Computed values

intermetallic Sr5MgIn4 (No. 123) was studied in PET-OMat-S (machine-learned potential) (remark: doubtful: it relaxed to a cell whose proportions differ from the given one's by over 8%), where its lowest optical phonon at the zone centre (negative if imaginary) equals 34.40 cm⁻¹.
The (001) facet of BaPd4Ge4 (barium palladium germanide) (No. 87) (4.8 Å slab) was studied in SCAN+rVV10, where its work function equals 4.8 eV.